## SrMg₄AgZn₂ (space group R-3m), point defect Au_{Ag}, 1 in every 4 substituted
LDA results
density of states within about 0.4 eV of the Fermi level: 0.427 states/eV per atom